Q: What does transition-state theory on rev-vdW-DF2//r2SCAN+rVV10 give for WCl5 adsorbed on a full inhibitor layer of (dimethylamino)trimethylsilane (bound by SiMe3(NMe2) + H* → SiC3H9* + C2H7N; 2.8 per nm²) on a-SiO2 with a surface OH coverage of 4.1 per nm² (supercell area 1.45 nm², p_gas = 10 Pa) (remark: not checked against measurements; one patch of a glass that a learned potential made; the slab has a lower form; with estimated vibrations)?
A: The log₁₀ of the equilibrium fractional surface coverage of the undissociated molecule at 400 °C, reactions excluded is -10.4.

Task: estimate the transition-state theory on optB88-vdW//r2SCAN+rVV10 result for HfCl4 adsorbed on a full inhibitor layer of methanethiol (bound by MeSH → CH3S* + ½ H2; 8.1 per nm²) on bare (110) face of tungsten (supercell area 1.48 nm², p_gas = 10 Pa) (remark: not checked against measurements; with estimated vibrations).
Answer: log₁₀ of the equilibrium fractional surface coverage of the undissociated molecule at 250 °C, reactions excluded -8.0

Task: estimate the transition-state theory on rev-vdW-DF2//r2SCAN+rVV10 result for WCl5 adsorbed on bare (0001) face of cobalt (supercell area 0.84 nm², p_gas = 10 Pa) (remark: this method missed its lab check on desorption; its electronic state is in doubt).
Answer: log₁₀ of the equilibrium fractional surface coverage of the undissociated molecule at 250 °C, reactions excluded 0.0

Q: What does transition-state theory on ωB97M-V//r2SCAN+rVV10 give for bis(cyclopentadienyl)dimethylhafnium adsorbed on a full inhibitor layer of butanethiol (bound by BuSH + OH* → C4H9S* + H2O; 3.3 per nm²) on a-HfO2 with a surface OH coverage of 6.7 per nm² (supercell area 1.19 nm², p_gas = 10 Pa) (remark: not checked against measurements; one patch of a glass that a learned potential made; with estimated vibrations)?
A: The log₁₀ of the equilibrium fractional surface coverage of the undissociated molecule at 250 °C, reactions excluded is -6.4.

Task: estimate the transition-state theory on ωB97M-V//r2SCAN+rVV10 result for pinacolborane adsorbed on a-Al2O3 with a surface OH coverage of 7.2 per nm² (supercell area 1.11 nm², p_gas = 10 Pa) (remark: not checked against measurements; includes a surface proton's move; one patch of a glass that a learned potential made; the slab has a lower form).
Answer: log₁₀ of the equilibrium fractional surface coverage of the undissociated molecule at 250 °C, reactions excluded -1.9

Q: What does transition-state theory on rev-vdW-DF2//r2SCAN+rVV10 give for (dimethylamino)trimethylsilane adsorbed on a-Si3N4 surface bearing 4.3 NH2 groups and 4.3 NH groups per nm² (supercell area 1.16 nm², p_gas = 10 Pa) (remark: not checked against measurements; one patch of a glass that a learned potential made; the slab has a lower form)?
A: The log₁₀ of the equilibrium fractional surface coverage of the undissociated molecule at 250 °C, reactions excluded is -8.4.

Q: What does transition-state theory on rev-vdW-DF2//r2SCAN+rVV10 give for tricarbonyl(trimethylenemethane)ruthenium adsorbed on a full inhibitor layer of HCOOH (bound by HCOOH → CHO2* + ½ H2; 5.6 per nm²), less one molecule per cell, on bare TiN(100) surface (supercell area 1.78 nm², p_gas = 10 Pa) (remark: not checked against measurements; with estimated vibrations)?
A: The log₁₀ of the equilibrium fractional surface coverage of the undissociated molecule at 250 °C, reactions excluded is -7.0.

Task: estimate the transition-state theory on r2SCAN+rVV10 result for HfCl4 adsorbed on a full inhibitor layer of butanoic acid (bound by nPrCOOH → C4H7O2* + ½ H2; 6.3 per nm²) on bare (0001) face of ruthenium (supercell area 1.57 nm², p_gas = 10 Pa) (remark: not checked against measurements; with estimated vibrations).
Answer: log₁₀ of the equilibrium fractional surface coverage of the undissociated molecule at 250 °C, reactions excluded -10.1

Task: estimate the transition-state theory on r2SCAN+rVV10 result for RuO4 adsorbed on a full inhibitor layer of diethyl sulfide (bound by Et2S → C4H9S* + ½ H2; 2.7 per nm²) on bare (111) face of copper (supercell area 1.48 nm², p_gas = 10 Pa) (remark: not checked against measurements; the inhibitors move aside, over an unknown barrier; with estimated vibrations).
Answer: log₁₀ of the equilibrium fractional surface coverage of the undissociated molecule at 250 °C, reactions excluded 0.0

Task: estimate the transition-state theory on rev-vdW-DF2//r2SCAN+rVV10 result for dicarbonyl(methylcyclopentadienyl)(nitrosyl)molybdenum adsorbed on a full inhibitor layer of acetylacetone (enol) (bound by Hacac → C5H7O2* + ½ H2; 3.3 per nm²), less one molecule per cell, on bare Mo(110) (1.54 nm² cell, gas at 10 Pa) (remark: not checked against measurements; with estimated vibrations).
Answer: log₁₀ of the equilibrium fractional surface coverage of the undissociated molecule at 250 °C, reactions excluded -9.8